Computed values

When a defect pair of vanadium incorporated on the silicon sublattice and a vacant carbon site in 4H-silicon carbide (on the hexagonal C and hexagonal Si sites, net moment 2 μB at charge +1 and 1 μB at charge 0) is calculated with HSE06 hybrid DFT (remark: the spin is unsure; the carrier changes its orbital on the way; from an extrapolated curve; such barriers missed their lab check, and real ones can be far lower), the classical electron capture barrier at charge +1 from the configuration coordinate diagram is 0.63 eV.
When a defect pair of a vacant oxygen site and a vacant oxygen site in monoclinic hafnium dioxide (O sites: CN = 4 to Hf, d_avg = 2.20 Å, and CN = 3 to Hf, d_avg = 2.08 Å, M = 0 μB (q = +2), 1 μB (q = +1), metastable at q = +2) is calculated with HISS (remark: the pair isn't bound at some charges; such barriers missed their lab check, and real ones can be far lower), the classical electron capture barrier at charge +2 from the configuration coordinate diagram is 0.68 eV and the nonradiative electron capture barrier in the Marcus approximation, charge state +2 before capture is 0.61 eV.
We ran HISS on a vacancy of Ti in rutile TiO2 (P42/mnm) (net spin 2 μB at charge 0 and 1 μB at charge -1) (remark: one charge is never the lowest (negative U); one vibration describes it poorly; depends on the cell's size; such barriers missed their lab check, and real ones can be far lower) and found that its classical electron capture barrier at charge 0 from the configuration coordinate diagram is 0.05 eV and its nonradiative electron capture barrier in the Marcus approximation, charge state 0 before capture is 0.03 eV.